Calculated properties

r2SCAN meta-GGA predicts that FeSi-type RuSi in P213 (-1.5% biaxial strain in the (001) plane) has an energy relative to the unstrained cell of 5.977 meV/atom and a mean in-plane stress, positive in tension of -5.006 GPa.
r2SCAN+rVV10 gives Nb₂V₂CN₃ in #44 (under uniaxial strain of +3% in the [001] direction) a density of states within about 0.2 eV of the Fermi level of 0.494 states/eV per atom, an energy relative to the unstrained cell of 12.55 meV/atom and a uniaxial stress, positive in tension of 13.65 GPa.
HSE06 hybrid DFT gives wurtzite GaAs in #186 a computed smallest direct gap of 0.778 eV. Measurements on GaAs (F-43m) find a band gap of 1.42 eV (298 K, direct).
DFT-LDA gives PtIr₃GeSi₃ in #6 a density of states at the Fermi level of 0.240 states/eV per atom.
DFT (PBE) gives VFe2Sn in I4/mmm (+1% biaxial strain in the (100) plane) a lattice constant c of 5.918 Å, a density of 8.453 g/cm³, a mean distance to the nearest neighbour of 2.600 Å, a shortest distance from V to its first shell of neighbours of 2.597 Å, a longest distance from V to its first shell of neighbours of 3.056 Å and a strain normal to the (100) plane of -0.776 %.
MACE-MPA-0 (machine-learned potential) gives Sr2RuTaO6 in P4/mmm a formation energy of -2.58 eV/atom.
r2SCAN meta-GGA predicts that TiPN₃ in #38 has a computed band gap of 0.92 eV.
rev-vdW-DF2 gives MgPbO2 in P4mm an elastic constant C33 of 13.09 GPa, an elastic constant C44 of 1.89 GPa and a Poisson's ratio (Hill average) of 0.298.
DFT (PBE) gives ordered PbGe₀.₅Si₂.₅ in #35 (ε = +1.6% along [001], all other strain components zero) a mean distance to the nearest neighbour of 2.500 Å, a shortest distance from Ge to its first shell of neighbours of 2.481 Å and a longest distance from Ge to its first shell of neighbours of 2.712 Å.
PBE0@PBE predicts that CsSrBr₃ in #62 (+3% equibiaxial strain in (001), other strain components zero) has a computed band gap of 6.20 eV.
PBE0@PBE predicts that LaLuO₂S in #156 (+1.5% equibiaxial strain in (0001)) has a computed band gap of 4.70 eV.
DFT (PBEsol) predicts that ordered Sn₀.₂₅Si₀.₂₅Ge₀.₅ in #186 has a density of states within about 0.2 eV of the Fermi level of 0.045 states/eV per atom.